Computed values

Formula & Space group & Method & Result & lab value \\
\hline
SrMnPF & P4/nmm & HSE06 with independent particles & electronic permittivity by independent particles on HSE06's bands 6.09; absorption coefficient at 248 nm on HSE06's bands 70.63 per μm & - \\
Al4SiO8 & C2/m & r2SCAN+rVV10 & density 3.57 g/cm³; energy above competing phases 67 meV/atom; cohesive energy 6.51 eV/atom & Al4SiO8 (mullite): density 3.08 g/cm³ (white fused mullite, 77.7% Al2O3) \\